Computed values

| Compound | Symmetry | Functional | Atomic volume [Å³ per atom] |
|---|---|---|---|
| cubic BaLa3 | Pm-3m, No. 221 | DFT (PBE) | 40.6 |